Calculated properties

With CCSD(T) with measured sublimation enthalpies, we obtain for the net ALD reaction MoI4(g) + 4/3 SiH3CH3(g) → Mo(s) + 2 H2(g) + 4/3 SiI3CH3(g) a 298 K reaction enthalpy of -2.82 eV.

Calculations on the reaction Ru(CH2CHCHCH2)(PhEt)(g) → Ru(s) + PhEt(g) + CH2CHCHCH2(g) (PhEt: ethylbenzene) with CCSD(T) with measured sublimation enthalpies yield a 298 K reaction enthalpy of -0.55 eV.